GaP (F-43m), In on Ga's site at the perfect screw dislocation, Burgers vector 1/2⟨110⟩, line along ⟨110⟩, core structure: glide set, reconstructed with a double period, one defect per 15.4 Å of line / r²SCAN / nearest-neighbor distance of In at the dislocation core, charge state 0: 2.52 angstrom / Löwdin Q(In), core site, charge state 0: 0.34 e / distance from the dislocation core center to the most stable site, q = 0: 2.6 angstrom / excess Voronoi volume, in the undecorated dislocation core, of the lowest-energy site for defect charge 0: 6.1 %